Q: What does scalar-relativistic r2SCAN give for a neutral F atom interacting with a neutral Kr atom in vacuum (most stable electronic state found, plus sign indicates excess positive charge on the Kr side)?
A: The dipole moment μ at an interatomic distance of 0.45 Å is -0.02 D, the dipole moment μ at an interatomic distance of 0.5 Å is -0.38 D, the dipole moment μ at an interatomic distance of 0.6 Å is 0.38 D, the dipole moment μ at an interatomic distance of 0.7 Å is 0.56 D, the dipole moment μ at an interatomic distance of 0.8 Å is 0.40 D and the dipole moment μ at an interatomic distance of 0.9 Å is 0.19 D.

Task: estimate the HSE06-D3(BJ)//r2SCAN+rVV10 result for the reaction O-SiH2I* + NH2 → O-SiHI* + NH3 (hydrogen abstraction by a radical; following O-H* + SiH2I2 → O-SiH2I* + HI; the grafted Si is bonded to one O of the surface) on (101) face of α-cristobalite (SiO2) bearing 4.9 single silanols (≡Si–OH) per square nanometre (1.63 nm² supercell).
Answer: E_LUMO − E_vac of the slab after reaction, with any gaseous byproduct removed -3.35 eV

Task: estimate the LAK on r2SCAN geometries result for an In atom (neighbours O at 2.08, 2.11, 2.21, 2.22, 2.26 and 2.58 Å; nearest metal Ga at 3.06 Å; 4.84 Å from the defect) at an O vacancy (charge +1; the missing O was bonded to 1 In, 1 Ga and 1 Zn; nearest metals In at 1.8 Å, Ga at 2.2 Å, Zn at 2.2 Å, Zn at 2.8 Å and Ga at 3.0 Å) in a-InGaZnO4 (cooling rate 3 K/ps) (remark: not checked against measurements; a learned potential made the glass; it may ionize in a larger cell; the isotropic part lacks core polarization; this form is never the stable one in HSE06).
Answer: ¹¹⁵In isotropic hyperfine coupling constant 68.6 MHz, A_min(¹¹⁵In) (hyperfine principal value of smallest magnitude) 67.8 MHz, middle eigenvalue of the In-115 hyperfine matrix (ordered by magnitude) 68.4 MHz and largest-magnitude principal value of the ¹¹⁵In hyperfine tensor 69.5 MHz

Q: What does r2SCAN+rVV10 on rescaled rev-vdW-DF2 geometries give for Mg in place of one Mo atom 3.0 Å below the Mo(100) surface (remark: the same calculation in rev-vdW-DF2 missed its lab check on pure metals; reference state: run without spin, though it may be magnetic)?
A: The energy of the impurity at this site relative to the same kind of site 4.6 Å deep (negative means more stable here) is -0.58 eV.

Task: estimate the ωB97M-V//r2SCAN+rVV10 result for a full inhibitor layer of 1,2,4-triazole (bound by triazole + OH* → C2H2N3* + H2O) on a-HfO2 with an OH site density of 6.7 sites/nm² (inhibitor coverage 4.2 nm⁻² (molecules), 1.19 nm² cell) (remark: r2SCAN+rVV10 missed its lab check on layers' densities and losses; one patch of a glass that a learned potential made).
Answer: mean ΔEr per molecule -0.43 eV and reaction energy for returning the most weakly bound molecule to the layer -0.23 eV

Task: estimate the DFT (r2SCAN) result for silicon substituting for aluminum (Si_Al) in α-alumina (#167) (remark: this charge state isn't settled).
Answer: shortest Si–O bond length, q = 0 1.73 Å, Si dopant offset from the lattice site at q = 0 0.25 Å, shortest Si–O bond length, q = -1 1.98 Å and Si dopant offset from the lattice site at q = -1 0.27 Å

Task: estimate the r2SCAN+rVV10 result for a surface Si atom (bonded to 3 Si, and to C of the adsorbate; 1.8 Å below the adsorbate-free surface's top heavy atom) beside intact adsorbed 1,3-dimethylimidazol-2-ylidene on Si(100)-(2×1), with one Cl on each dimer atom (coverage 0.85 per nm²) (remark: a bond of the surface opens).
Answer: minimum bond distance r_min(Si–Si) 2.37 Å, longest Si–Si bond 2.41 Å and silicon–carbon bond distance to the adsorbate 1.91 Å

Task: estimate the harmonic transition-state theory on optB88-vdW//rev-vdW-DF2 result for the reaction Ru(EtCp)(dmpd)* → Ru(CH3C(CH)CHC(CH2)CH3)(EtCp)* + H* on Ru(0001) precovered with 7.5 NH per nm² (1.59 nm² cell, dmpd: 2,4-dimethylpentadienyl) (remark: the same calculation in rev-vdW-DF2 missed its lab check on clean surfaces' barriers; may be too fast, as any rise to the separated fragments isn't counted).
Answer: log10 of the forward rate constant in s⁻¹ at 200 °C 5.4, log10 of the forward rate constant in s⁻¹ at 300 °C 6.7 and log10 of the forward rate constant in s⁻¹ at 400 °C 7.6